Simulation summary

At the SevenNet-0 (machine-learned potential) level, Ti7Mo (space group P4/mmm, No. 123) (remark: doubtful: it relaxed to a cell whose proportions differ from the given one's by over 8%; without LO-TO splitting) shows a maximum zone-center phonon frequency (no LO-TO splitting) of 188 cm-1.

At the r2SCAN level, SrCa2Sn4 (space group Immm, No. 71) shows a formation energy per atom of -0.6 eV atom⁻¹.

At the HSE06 level, Li2InGaSSe3 (space group P1) shows a theoretical smallest direct gap of 3.033 eV and a hole effective mass mh* harmonically averaged over directions of 0.550 m_0.

At the HSE06 level, beryllium diphosphide (BeP2) (space group P21/c, No. 14) (+0.5% biaxial strain parallel to (010)) shows a theoretical bandgap energy of 1.8 eV.

At the r2SCAN level, CrCu4 (space group I4/m, No. 87) (remark: doubtful: it includes the strain energy of another functional's geometry) shows a formation energy per atom of 0.1 eV atom⁻¹.

At the PBEsol+D3 level, ordered Mg0.25Cd0.5Hg0.25Se (space group P3m1, No. 156) shows a hole effective mass mh* harmonically averaged over directions of 0.176 m_0.

According to SevenNet-0+D3(BJ) (machine-learned potential), C10Br8N2 (space group P21/c, No. 14) has a volume per atom of 21 A^3/atom.

At the mBEEF level, In3P2As (space group Immm, No. 71) shows a formation energy per atom of 0.0 eV atom⁻¹.

At the PET-OMAD-S (machine-learned potential) level, niobium monoselenide (NbSe) (space group P63/mmc, No. 194) shows a Voigt–Reuss–Hill shear modulus of 87.23 GPa, a VRH-averaged elastic modulus E of 221.2 GPa, a C11 of 215.0 GPa, a C12 of 98.50 GPa, a C13 of 140.2 GPa and a C33 of 276.9 GPa.

According to r2SCAN, La4PTe2S (space group P2/m, No. 10) has an a of 7.522 Å, a lattice constant b of 4.355 Å, a lattice parameter c of 7.818 Å, a density ρ of 5.985 g/cm^3, a mean NN distance of 3.038 Å and a conventional unit cell angle β of 108.8 degrees.

At the HSE06 level, ZrPt4S7Se3 (space group P3m1, No. 156) (+0.8% biaxial strain parallel to (0001)) shows a theoretical smallest direct gap of 1.121 eV.

According to r²SCAN+D3(BJ), Zr3Se5Te (space group R3) (-1.5% biaxial strain in the (0001) plane) has a theoretical bandgap energy of 0.2 eV.

At the EAM (force field) level, FeCu3Ni3 (space group R3m, No. 160) shows a C44 of 52.36 GPa, a VRH Poisson's ratio of 0.308, a polycrystalline longitudinal sound velocity of 5.050 km s⁻¹, a transverse sound velocity vt of the polycrystalline aggregate of 2.660 km s⁻¹ and a Debye temperature from elastic constants of 393.2 K.

According to HSE06+D3, C16H4Br4N4 (space group P-1, No. 2) (+3.6% biaxial strain in (100), no Poisson relaxation) has a theoretical bandgap energy of 2.4 eV.

According to rev-vdW-DF2, ZnSc2GeO6 (space group P-3m1, No. 164) has a theoretical bandgap energy of 0.0 eV.

At the r2SCAN level, Sb3AlN2As2 (space group P3m1, No. 156) (remark: doubtful: the gap is so narrow that the bands may be inverted) shows a hole effective mass mh* harmonically averaged over directions of 0.999 m_0.

According to HSE06, Zr4C2PSe (space group P-6m2) has a formation energy per atom of -1.3 eV atom⁻¹.

At the MACE-MPA-0 (machine-learned potential) level, ordered Sr6AgAl0.5In0.5 (space group Cmmm, No. 65) shows a formation energy per atom of -0.1 eV atom⁻¹.

At the HSE06 level, Co3Ga2SnGe (space group C2/c) (no spin) shows a theoretical bandgap energy of 0.0 eV.

At the PBEsol level, NiPt (space group Amm2, No. 38) (+1% [001] uniaxial strain, lateral dimensions fixed) shows an optical reflectance for 589 nm light of 69.77 %, a real part of the complex refractive index at 589 nm of 2.429, an absorption index k at 589 nm of 4.514, a real part of the complex refractive index at 193 nm of 1.427 and an absorption index k at 193 nm of 1.595.

At the r2SCAN level, Ti2CoPd2Si4 (space group P-3m1, No. 164) (-0.8% uniaxial deformation along [11-20]) shows a mean transverse normal strain of 0.314 %.

At the PBEsol level, Pu3Sn (space group P4mm) shows a density ρ of 15.03 g/cm^3, a mean NN distance of 3.166 Å, an a of 4.534 Å, a lattice parameter c of 4.573 Å and a mean bond length between the Sn site and its 12 nearest neighbours of 3.215 Å.

According to MS-PBEl, RuNi2Al3 (space group P-3m1) (+1.5% biaxial strain in the (11-20) plane) has an electronic density of states near the Fermi level (within about 0.2 eV) of 0.514 states/eV per atom.

At the HSE12 level, MAX-phase V2GaC shows a theoretical bandgap energy of 0.0 eV.

According to HSE06, W3Co2Al3 (space group P-62m, No. 189) has a formation energy per atom of 0.2 eV atom⁻¹.

According to HSE06, ordered YGa0.5Al0.5N2 (space group C2/m, No. 12) (+1% [010] uniaxial strain, lateral dimensions fixed) has a mean NN distance of 2.209 Å, a shortest N–neighbor distance in the first coordination shell of 2.140 Å and a maximum first-shell N–neighbour separation r_max of 2.360 Å.

At the HSE06 level, Zr2N2O (space group C2/m, No. 12) (+3% biaxial strain parallel to (100)) shows a theoretical bandgap energy of 2.7 eV.

At the PET-MAD-S 1.6 (machine-learned potential) level, MgZrN2 (space group P3m1, No. 156) shows a formation energy per atom of -1.5 eV atom⁻¹.

According to r2SCAN, HfV2C2 (space group C2, No. 5) has a formation energy per atom of -0.6 eV atom⁻¹.

At the PET-MAD-S 1.6 (machine-learned potential) level, Be2Mg3SSe4 (space group I-4m2, No. 119) shows a volume per atom of 22 A^3/atom.

According to r²SCAN-L, In3GaAl3P7 (space group R3m, No. 160) (-1% biaxial strain parallel to (0001)) has a theoretical bandgap energy of 1.4 eV.

According to PBEsol, CeBiTe (space group P4/nmm) has an electronic density of states near the Fermi level (within about 0.2 eV) of 3.437 states/eV per atom, a spin polarisation in the vicinity of the Fermi level of 85.73 % and a largest local magnetic moment (spin contribution) of 0.692 Bohr magnetons.